First-principles data

Task: estimate the GFN1-xTB (tight binding) result for tetragonal Ge (I4/mmm).
Answer: c11 119.9 GPa, c12 50.72 GPa, c13 115.5 GPa, c33 137.7 GPa and c44 -21.54 GPa

Task: estimate the DFT-PBEsol result for RbLiAu2 (P4/mmm) (at 2 GPa).
Answer: cell volume per atom 20.5 Å^3/atom

Task: estimate the DFT (LDA) result for V3PdCu3Zn (P4mm).
Answer: E_f -0.04 eV per atom

Task: estimate the PET-OMAD-S (machine-learned potential) result for rhombohedral GeSi13 (R3m) (+2% (0001) biaxial strain).
Answer: cell volume per atom 20.8 Å^3/atom

Task: estimate the HSE06@PBE result for orthorhombic CsCdF2I (Pmmm).
Answer: computed energy gap 3.12 eV

Q: What does MACE-MPA-0 (machine-learned potential) give for trigonal InGaAlP3 (P3m1)?
A: The G_Hill is 38.11 GPa, the Hill Young's modulus E_H is 98.78 GPa, the c11 is 136.8 GPa, the c12 is 52.79 GPa, the c13 is 47.22 GPa and the c33 is 158.7 GPa.

Task: estimate the DFT-PBEsol result for tetragonal PdNiZn2 (P4/mmm).
Answer: density of states N(E) averaged over approximately E_F ± 0.2 eV 0.426 states/eV per atom and Fermi-surface average of v_F 5.661 10⁵ m/s

Q: What does DFT-PBE give for tetragonal Fe2TeO6 (P42/mnm) (ferromagnetic)?
A: The magnetization M is 0.28 μ_B/atom.